Calculated properties

Calculations on TiCu6Al in Pmm2 with HSE06 yield a near-Fermi-level density of states (DOS, window half-width ≈ 0.2 eV) of 0.231 states/eV per atom.
With r²SCAN, we obtain for AuAg2Te2 in C2/m (+2.4% biaxial strain in the (010) plane) a near-Fermi-level density of states (DOS, window half-width ≈ 0.2 eV) of 0.235 states/eV per atom.